According to DFT (PBEsol), zinc blende AlP (F-43m, no. 216) has a volume of 20 Å³/atom.
According to SevenNet-0 (machine-learned potential), neutral antisite Si on the Ge sublattice (Si_Ge) in ordered Sn0.5Ge0.25Si0.25 (P-4m2, no. 115) (in-plane strain: +0.5% biaxial, plane: (001), cell size: 32 atoms, μi = μi(pure element)) has a formation energy of 0.3 eV.
At the DFT (PBE) level, Zr2Co2BiSb (R3m, no. 160) shows a lattice constant a of 4.352 Å and a lattice constant c of 21.38 Å.
At the PET-OMAD-S (machine-learned potential) level, ordered In0.4Ga0.4Al0.2P0.4As0.6 (Cm, no. 8) shows a longitudinal speed of sound in a polycrystal of 4.760 km/s, a transverse speed of sound in a polycrystal of 2.607 km/s and an elastic Debye temperature of 301.2 K.